## gamma-InSe (space group R3m)
r2SCAN+rVV10 results
heat of formation: -0.65 eV/atom
observed: formation enthalpy -118 kJ/mol (rhombohedral, 298 K)

## Pt3In2S2 (space group R-3m)
r2SCAN results
heat of formation: -0.49 eV/atom

## Tl<sub>2</sub>HfF<sub>6</sub> (space group P-3m1)
r2SCAN results
V/N: 17.2 Å^3/atom

## ZrTa2Tc2Os (space group P-3m1)
r2SCAN results
r2SCAN square-wire resistivity ρ (w = 8 nm, T = 300 K): 22.5 μΩ·cm

## K<sub>5</sub>CdAs<sub>2</sub> (space group P-3m1)
r2SCAN+rVV10 results
heat of formation: -0.43 eV/atom

## Cs<sub>4</sub>Ge<sub>2</sub>BrCl<sub>7</sub> (space group Cm)
r2SCAN+rVV10 results
heat of formation: -1.75 eV/atom

## antimony monophosphide (space group Fm-3m)
r2SCAN results
hyperbolic bandwidth: 0.00 eV
metric chroma (C*): 1
CIE 1976 lightness (L*): 94
a* (CIE 1976 L*a*b*): 0.00
color coordinate b*: -1
minimum principal-axis plasma energy ħω_p,min: 5.85 eV

## lead metaborate (space group R-3)
r2SCAN results
heat of formation: -2.23 eV/atom
observed: PbB2O4 (phase not stated): formation enthalpy -372 kcal/mol, or -2.305 eV/atom (298 K)